Computed values

DFT-r2SCAN run on K3F2Br [Immm], (1 0 0) surface, t_film = 6.4 Å finished: E_vac − E_VBM = 4.93 eV
PET-OMAD-S (machine-learned potential) run on SrMg2AuGa [I4mm] finished: lowest q = 0 optical phonon frequency ν_opt (minus sign if imaginary) = 76.96 cm-1
PET-OMAD-S (machine-learned potential) run on PdAg2 [I4/mmm], (0 0 1) surface, t_film = 17.8 Å finished: E_surf = 1.14 J/m²
PET-OMat-S (machine-learned potential) run on PtAu2Zn [I-4m2], neutral gold-site vacancy (V_Au) (site 1 of 2), relative to the pure elements, supercell of 32 atoms finished: E_form = 0.78 eV
optB88-vdW run on Sc6BiSe3 [P2_1/m] finished: near-Fermi-level density of states (DOS, window half-width ≈ 0.4 eV) = 0.762 states/eV per atom
DFT (LDA) run on Cu2ZnSiSe4 [Pmn21], Ge substituting for Cu, 1 in 8 (remark: doubtful: it includes the strain energy of another functional's geometry) finished: substitution energy E_sub = 2.16 eV
DFT-PBEsol run on Y3CTe [Cmcm], (1 1 0) surface, t_film = 14.6 Å finished: calculated band gap Eg = 0.00 eV
HISS run on Rh5Ge2Si [Pbam], (1 0 0) surface, t_film = 13.4 Å finished: near-Fermi-level density of states (DOS, window half-width ≈ 0.2 eV) = 0.395 states/eV per atom
SG4 run on In2GaTeSe2 [Cm], isolated sheet, thickness 1 layer finished: calculated Eg^dir = 1.396 eV
mBEEF run on TiCr2 [Fd-3m], titanium-site lithium (Li_Ti), substitution level 1/8 finished: substitution energy E_sub = 2.73 eV
WC run on Sr2FeNiO6 [Fm-3m] (remark: doubtful) finished: electron spin polarization in an energy window around EF = -40.06 %
DFT-HSE06 run on Sr2Pt2InSn3 [Cm], (010) surface, 11.1 Å film finished: work function φ = 3.85 eV
DFT-HSE06 run on TiTa2Ru4Al, (110) thin film, thickness ≈ 9 Å, Ag substituted for the outermost Al finished: calculated band gap Eg = 0.00 eV
MS-B86bl run on Ag8Sn [I4/mmm] (remark: doubtful) finished: near-Fermi-level density of states (DOS, window half-width ≈ 0.4 eV) = 0.260 states/eV per atom
r2SCAN+D3(BJ) run on V2Sn3S10 [C2/m], isolated sheet, 2L finished: average nearest-neighbor distance = 2.446 Å, geometric thickness (center to center of the outermost atoms) = 8.928 Å, average layer spacing d_avg = 5.814 Å
DFT-PBEsol run on YSbS3 [P2_1/m] finished: electron effective mass = 0.73 mₑ
DFT-r2SCAN run on Y8IrSi15 [P-6m2] finished: near-Fermi-level density of states (DOS, window half-width ≈ 0.4 eV) = 0.384 states/eV per atom
DFT-r2SCAN run on ordered CoGe0.5Si0.5 [R3], neutral germanium-site vacancy (V_Ge) (site 2 of 2), relative to the pure elements, supercell of 32 atoms (remark: doubtful: the cells may be in different spin or electronic states, so their differences needn't come from the stated change) finished: E_form = 0.70 eV
DFT-r2SCAN run on ordered In0.2Al0.8As0.6Sb0.4 [Cm], neutral arsenic-on-aluminum antisite (As_Al) (next to 2 As and 2 Sb), supercell of 30 atoms finished: average outward breathing displacement of the defect's nearest neighbours = 0.132 Å, maximum atomic displacement in the host lattice = 0.227 Å
DFT-r2SCAN run on Zr2Ge, (100) thin film, thickness ≈ 10 Å, Sc substituted for the outermost Zr finished: work function φ = 3.38 eV
DFT-HSE06 run on Ni2PdSi4 [Cm] (remark: doubtful: it includes the strain energy of another functional's geometry) finished: ΔH_mix relative to Pd3Si4 (C2/m) and Ni3Si4 (C2/m) = 32.53 meV per atom
BEEF-vdW run on LuScCF2 [C2/m] finished: electron effective mass = 0.67 mₑ
DFT-PBEsol run on YZrMo4 [F-43m], neutral molybdenum-site vacancy (V_Mo), relative to the pure elements, supercell of 24 atoms finished: E_form = 3.13 eV
HSEsol+SOC run on CsTiSeS2 [P-1] finished: calculated Eg^dir = 1.769 eV